First-principles data

compound; case; theory; remark; electric quadrupole coupling constant C_Q of the O-17 nucleus [MHz]
amorphous indium gallium oxide with an atomic In:Ga ratio of 1:1; "O atom (bonded to 2 In and 1 Ga; 2.89 Å from the defect) at an O vacancy (charge +2; the missing O was bonded to 1 In and 2 Ga; nearest metals Ga at 1.8 Å, In at 1.9 Å, Ga at 2.9 Å, Ga at 3.2 Å and In at 3.7 Å)"; LAK on r2SCAN geometries; "such values missed their lab check; a learned potential made the glass"; 4.99